Relaxed structures from a DFT study of Ti(cyclo[CCHCHCHCH])Cl3 adsorbed on Si/Ti-terminated C54-TiSi2(131) (axes a < b < c)

They can include metastable forms and reference structures, such as a clean host or a free molecule. Learned potentials proposed many of the starting structures, and made any amorphous part.

A slab (C5Cl3H4Si48Ti25), relaxed in rev-vdW-DF2 with the first 36 atoms held:
85
Lattice="11.2998 0 0 -0.3276 9.7828 0 0 0 25" pbc="T T F"
Ti 2.534 0.134 6.02
Si -0.004 1.211 6
Si 8.731 2.317 6.04
Ti 6.192 3.394 6.02
Si 3.653 4.472 6
Si 1.088 5.578 6.04
Ti 9.849 6.655 6.02
Si 7.311 7.733 6
Si 4.746 8.839 6.04
Si 6.667 0.95 6.575
Si 4.103 2.057 6.615
Ti 1.564 3.134 6.596
Si 10.325 4.211 6.575
Si 7.76 5.317 6.615
Ti 5.221 6.395 6.596
Si 2.682 7.472 6.575
Si 0.117 8.578 6.615
Ti 8.879 9.656 6.596
Si 4.083 0.167 8.302
Si 1.518 1.274 8.342
Ti 10.279 2.351 8.322
Si 7.74 3.428 8.302
Si 5.175 4.535 8.342
Ti 2.636 5.612 8.322
Si 0.098 6.689 8.302
Si 8.832 7.796 8.342
Ti 6.294 8.873 8.322
Si 8.189 1.013 8.918
Ti 5.651 2.09 8.898
Si 3.112 3.168 8.878
Si 0.547 4.274 8.918
Ti 9.308 5.351 8.898
Si 6.769 6.428 8.878
Si 4.204 7.535 8.918
Ti 1.666 8.612 8.898
Si 10.427 9.69 8.878
Si 0.519 2.394 10.612
Si 4.17 5.667 10.608
Ti 10.393 7.831 10.612
Si 7.845 8.901 10.602
Si 5.579 0.247 10.669
Ti 3.054 1.349 10.684
Si 9.244 3.491 10.663
Ti 6.697 4.58 10.712
Si 1.598 6.767 10.66
Si 3.187 8.669 11.112
Ti 9.746 1.041 11.197
Ti 2.092 4.311 11.194
Si 10.894 5.393 11.173
Si 8.332 6.468 11.181
Si 0.929 0.015 11.265
Si 7.181 2.078 11.255
Si 4.612 3.276 11.265
Ti 5.725 7.576 11.274
Ti 3.138 6.814 12.849
Ti 10.806 3.55 12.858
Si 8.299 4.619 12.929
Si 0.688 7.784 12.853
Si 9.455 8.942 12.875
Si 4.566 1.475 13.003
Si 1.971 2.506 12.986
Si 5.636 5.72 13.046
Si 7.404 7.506 13.288
Si 4.545 8.842 13.316
Ti 2.49 0.034 13.389
Si 8.771 2.217 13.366
Ti 7.142 0.271 13.454
Si -0.018 1.099 13.502
Si 3.531 4.363 13.508
Si 1.115 5.362 13.533
Ti 9.848 6.492 13.524
Ti 6.247 3.328 13.627
C 7.006 8.338 15.039
Ti 7.112 5.983 15.247
C 5.727 9.059 15.206
C 8.014 9.294 15.425
H 9.084 9.099 15.477
H 4.842 8.521 15.565
C 6.342 0.613 15.662
C 7.746 0.729 15.798
Cl 6.821 3.693 15.933
Cl 9.421 6.267 15.893
H 5.599 1.328 16.004
H 8.28 1.593 16.184
Cl 5.23 6.325 16.538

A slab (C5Cl3H4Si48Ti25), relaxed in rev-vdW-DF2 with the first 36 atoms held:
85
Lattice="11.2998 0 0 -0.3276 9.7828 0 0 0 25" pbc="T T F"
Ti 2.534 0.134 6.02
Si -0.004 1.211 6
Si 8.731 2.317 6.04
Ti 6.192 3.394 6.02
Si 3.653 4.472 6
Si 1.088 5.578 6.04
Ti 9.849 6.655 6.02
Si 7.311 7.733 6
Si 4.746 8.839 6.04
Si 6.667 0.95 6.575
Si 4.103 2.057 6.615
Ti 1.564 3.134 6.596
Si 10.325 4.211 6.575
Si 7.76 5.317 6.615
Ti 5.221 6.395 6.596
Si 2.682 7.472 6.575
Si 0.117 8.578 6.615
Ti 8.879 9.656 6.596
Si 4.083 0.167 8.302
Si 1.518 1.274 8.342
Ti 10.279 2.351 8.322
Si 7.74 3.428 8.302
Si 5.175 4.535 8.342
Ti 2.636 5.612 8.322
Si 0.098 6.689 8.302
Si 8.832 7.796 8.342
Ti 6.294 8.873 8.322
Si 8.189 1.013 8.918
Ti 5.651 2.09 8.898
Si 3.112 3.168 8.878
Si 0.547 4.274 8.918
Ti 9.308 5.351 8.898
Si 6.769 6.428 8.878
Si 4.204 7.535 8.918
Ti 1.666 8.612 8.898
Si 10.427 9.69 8.878
Si 0.528 2.397 10.633
Si 4.174 5.662 10.612
Ti 10.386 7.825 10.621
Si 7.844 8.946 10.629
Si 5.571 0.237 10.658
Ti 3.07 1.33 10.653
Si 9.259 3.498 10.685
Ti 6.707 4.577 10.675
Si 1.605 6.762 10.67
Si 7.16 2.091 11.214
Ti 2.103 4.31 11.203
Si 10.875 5.384 11.198
Si 8.28 6.553 11.186
Ti 5.745 7.579 11.196
Si 3.221 8.662 11.155
Si 0.643 9.761 11.201
Ti 9.748 1.044 11.299
Si 4.597 3.289 11.273
Si 8.233 4.69 12.814
Si 4.613 1.353 12.864
Si 5.558 5.756 12.92
Ti 3.132 6.803 12.859
Si 0.656 7.813 12.932
Si 9.355 8.875 12.89
Si 2.061 2.483 12.962
Ti 10.825 3.53 12.993
Si 8.637 2.305 13.249
Si 0.153 0.934 13.315
Si 7.31 7.429 13.339
Ti 2.539 0.005 13.398
Ti 7.162 0.232 13.397
Si 4.616 8.707 13.414
Si 3.602 4.367 13.541
Si 1.108 5.422 13.454
Ti 6.152 3.343 13.552
Ti 9.828 6.474 13.553
C 7.963 1.728 15.082
Ti 8.768 3.935 15.136
H 9.676 0.288 15.34
C 8.598 0.447 15.345
C 6.535 1.45 15.271
H 5.732 2.181 15.426
C 6.349 0.096 15.639
Cl 10.935 3.125 15.563
C 7.306 9.258 15.68
Cl 6.557 4.483 15.818
Cl 9.58 6.159 15.912
H 7.514 8.244 16.016
H 5.095 9.438 16

A slab (C5Cl3H4Si48Ti25), relaxed in rev-vdW-DF2 with the first 36 atoms held:
85
Lattice="11.2998 0 0 -0.3276 9.7828 0 0 0 25" pbc="T T F"
Ti 2.534 0.134 6.02
Si -0.004 1.211 6
Si 8.731 2.317 6.04
Ti 6.192 3.394 6.02
Si 3.653 4.472 6
Si 1.088 5.578 6.04
Ti 9.849 6.655 6.02
Si 7.311 7.733 6
Si 4.746 8.839 6.04
Si 6.667 0.95 6.575
Si 4.103 2.057 6.615
Ti 1.564 3.134 6.596
Si 10.325 4.211 6.575
Si 7.76 5.317 6.615
Ti 5.221 6.395 6.596
Si 2.682 7.472 6.575
Si 0.117 8.578 6.615
Ti 8.879 9.656 6.596
Si 4.083 0.167 8.302
Si 1.518 1.274 8.342
Ti 10.279 2.351 8.322
Si 7.74 3.428 8.302
Si 5.175 4.535 8.342
Ti 2.636 5.612 8.322
Si 0.098 6.689 8.302
Si 8.832 7.796 8.342
Ti 6.294 8.873 8.322
Si 8.189 1.013 8.918
Ti 5.651 2.09 8.898
Si 3.112 3.168 8.878
Si 0.547 4.274 8.918
Ti 9.308 5.351 8.898
Si 6.769 6.428 8.878
Si 4.204 7.535 8.918
Ti 1.666 8.612 8.898
Si 10.427 9.69 8.878
Si 4.181 5.656 10.626
Si 7.824 8.897 10.625
Si 5.578 0.248 10.688
Ti 3.039 1.34 10.665
Si 0.516 2.392 10.65
Si 9.269 3.5 10.678
Ti 6.705 4.594 10.676
Si 1.608 6.775 10.686
Ti 10.372 7.84 10.665
Ti 2.108 4.296 11.137
Ti 9.74 1.011 11.155
Si 7.19 2.125 11.161
Si 10.884 5.385 11.216
Ti 5.745 7.551 11.242
Si 3.228 8.681 11.183
Si 0.946 0.001 11.279
Si 4.614 3.261 11.274
Si 8.284 6.513 11.259
Ti 7.107 0.28 12.904
Si 4.627 1.315 12.864
Si 8.234 4.634 12.868
Ti 3.151 6.809 12.878
Si 0.678 7.815 12.873
Si 1.973 2.515 13.008
Ti 10.761 3.593 13.015
Si 9.289 8.982 12.961
Si 5.635 5.721 13.075
Si 8.729 2.159 13.281
Ti 2.508 0.025 13.446
Si 3.567 4.336 13.422
Si 1.223 5.321 13.443
Si 11.235 1.048 13.472
Si 7.223 7.608 13.463
Si 4.664 8.696 13.511
Ti 9.907 6.465 13.638
Ti 6.235 3.209 13.764
Cl 9.939 4.569 15.328
Ti 7.559 5.859 15.389
H 6.492 0.577 15.665
C 6.359 1.664 15.678
C 5.114 2.347 15.747
H 4.128 1.887 15.754
H 8.449 2.418 15.843
C 7.386 2.642 15.779
C 6.812 3.95 15.848
C 5.383 3.731 15.875
Cl 9.331 7.47 15.869
H 4.639 4.51 16.029
Cl 6.054 6.925 16.67

A slab (C5Cl3H4Si48Ti25), relaxed in rev-vdW-DF2 with the first 36 atoms held:
85
Lattice="11.2998 0 0 -0.3276 9.7828 0 0 0 25" pbc="T T F"
Ti 2.534 0.134 6.02
Si -0.004 1.211 6
Si 8.731 2.317 6.04
Ti 6.192 3.394 6.02
Si 3.653 4.472 6
Si 1.088 5.578 6.04
Ti 9.849 6.655 6.02
Si 7.311 7.733 6
Si 4.746 8.839 6.04
Si 6.667 0.95 6.575
Si 4.103 2.057 6.615
Ti 1.564 3.134 6.596
Si 10.325 4.211 6.575
Si 7.76 5.317 6.615
Ti 5.221 6.395 6.596
Si 2.682 7.472 6.575
Si 0.117 8.578 6.615
Ti 8.879 9.656 6.596
Si 4.083 0.167 8.302
Si 1.518 1.274 8.342
Ti 10.279 2.351 8.322
Si 7.74 3.428 8.302
Si 5.175 4.535 8.342
Ti 2.636 5.612 8.322
Si 0.098 6.689 8.302
Si 8.832 7.796 8.342
Ti 6.294 8.873 8.322
Si 8.189 1.013 8.918
Ti 5.651 2.09 8.898
Si 3.112 3.168 8.878
Si 0.547 4.274 8.918
Ti 9.308 5.351 8.898
Si 6.769 6.428 8.878
Si 4.204 7.535 8.918
Ti 1.666 8.612 8.898
Si 10.427 9.69 8.878
Si 0.518 2.394 10.612
Si 4.169 5.667 10.608
Ti 10.392 7.83 10.612
Si 7.844 8.9 10.602
Si 5.578 0.247 10.67
Ti 3.053 1.348 10.684
Si 9.244 3.491 10.663
Ti 6.696 4.58 10.713
Si 1.597 6.766 10.659
Si 3.186 8.669 11.111
Ti 9.746 1.04 11.197
Ti 2.091 4.311 11.194
Si 10.893 5.392 11.173
Si 8.332 6.468 11.181
Si 0.928 0.015 11.265
Si 7.181 2.077 11.254
Si 4.611 3.276 11.264
Ti 5.724 7.576 11.274
Ti 3.136 6.813 12.848
Ti 10.805 3.549 12.858
Si 8.298 4.617 12.93
Si 0.686 7.783 12.852
Si 9.454 8.942 12.876
Si 4.564 1.472 13.001
Si 1.97 2.506 12.986
Si 5.634 5.722 13.049
Si 7.404 7.505 13.288
Si 4.543 8.838 13.317
Ti 2.488 0.033 13.389
Si 8.769 2.215 13.367
Ti 7.138 0.27 13.454
Si -0.019 1.098 13.502
Si 3.53 4.362 13.508
Si 1.113 5.361 13.533
Ti 9.847 6.491 13.524
Ti 6.244 3.328 13.626
C 7.002 8.336 15.036
C 5.719 9.052 15.201
Ti 7.114 5.982 15.25
C 8.006 9.295 15.427
H 9.076 9.104 15.48
H 4.839 8.509 15.564
C 6.329 0.607 15.662
C 7.731 0.727 15.803
Cl 6.808 3.691 15.931
Cl 9.422 6.267 15.893
H 5.582 1.318 16.002
H 8.261 1.592 16.191
Cl 5.263 6.334 16.58

A slab (C5Cl3H4Si48Ti25), relaxed in rev-vdW-DF2 with the first 36 atoms held:
85
Lattice="11.2998 0 0 -0.3276 9.7828 0 0 0 25" pbc="T T F"
Ti 2.534 0.134 6.02
Si -0.004 1.211 6
Si 8.731 2.317 6.04
Ti 6.192 3.394 6.02
Si 3.653 4.472 6
Si 1.088 5.578 6.04
Ti 9.849 6.655 6.02
Si 7.311 7.733 6
Si 4.746 8.839 6.04
Si 6.667 0.95 6.575
Si 4.103 2.057 6.615
Ti 1.564 3.134 6.596
Si 10.325 4.211 6.575
Si 7.76 5.317 6.615
Ti 5.221 6.395 6.596
Si 2.682 7.472 6.575
Si 0.117 8.578 6.615
Ti 8.879 9.656 6.596
Si 4.083 0.167 8.302
Si 1.518 1.274 8.342
Ti 10.279 2.351 8.322
Si 7.74 3.428 8.302
Si 5.175 4.535 8.342
Ti 2.636 5.612 8.322
Si 0.098 6.689 8.302
Si 8.832 7.796 8.342
Ti 6.294 8.873 8.322
Si 8.189 1.013 8.918
Ti 5.651 2.09 8.898
Si 3.112 3.168 8.878
Si 0.547 4.274 8.918
Ti 9.308 5.351 8.898
Si 6.769 6.428 8.878
Si 4.204 7.535 8.918
Ti 1.666 8.612 8.898
Si 10.427 9.69 8.878
Si 0.521 2.389 10.612
Si 4.183 5.674 10.615
Ti 10.373 7.839 10.633
Si 7.819 8.892 10.623
Si 5.582 0.275 10.696
Ti 3.047 1.339 10.7
Si 9.261 3.497 10.66
Ti 6.7 4.596 10.718
Si 1.594 6.774 10.657
Si 3.184 8.666 11.13
Ti 9.737 1.029 11.186
Si 7.212 2.13 11.194
Ti 2.094 4.316 11.188
Si 10.891 5.396 11.178
Si 8.329 6.471 11.217
Si 0.927 0.004 11.269
Si 4.604 3.279 11.271
Ti 5.717 7.605 11.354
Ti 3.14 6.797 12.845
Ti 10.802 3.538 12.859
Si 8.344 4.564 12.944
Si 0.695 7.784 12.864
Si 9.398 8.947 12.902
Ti 7.161 0.246 12.95
Si 4.654 1.36 12.978
Si 1.974 2.506 12.982
Si 5.689 5.729 13.095
Ti 2.463 0.034 13.407
Si 8.776 2.116 13.425
Si 11.244 1.083 13.489
Ti 6.244 3.307 13.543
Si 3.571 4.328 13.471
Si 1.127 5.343 13.512
Ti 9.877 6.48 13.536
Si 7.404 7.53 13.473
Si 4.53 8.813 13.54
C 6.723 8.532 14.939
Ti 7.364 5.728 15.324
C 5.281 8.485 15.357
H 4.855 7.503 15.601
H 8.708 0.037 15.666
C 7.325 9.55 15.701
Cl 6.689 3.489 15.853
Cl 9.61 6.262 15.897
C 5.162 9.463 16.435
C 6.698 0.3 16.63
H 4.254 9.627 17.016
Cl 6.483 6.302 17.333
H 6.912 1.071 17.366
